Q: What does harmonic transition-state theory on rev-vdW-DF2 give for the dissociation of adsorbed CH2CH2CH2C into adsorbed CHCH2CH2C and H on Ru(0001) (remark: this method missed its lab check on barriers)?
A: The log10 of the rate constant of the forward reaction in s⁻¹ at 200 °C is 10.5, the log10 of the rate constant of the forward reaction in s⁻¹ at 300 °C is 11.0, the log10 of the rate constant of the forward reaction in s⁻¹ at 400 °C is 11.3 and the log10 of the reverse rate constant in s⁻¹ at 300 °C, per site at unit coverages is 7.4.